Computed values

Q: What does r²SCAN give for WCrSi2 (P4mm)?
A: The interband ε2 (0.5 eV) is 56, the interband ε2 (0.75 eV) is 33, the interband ε2 (1 eV) is 29, the interband ε2 (1.25 eV) is 31, the interband ε2 (1.5 eV) is 27 and the interband ε2 (2 eV) is 27.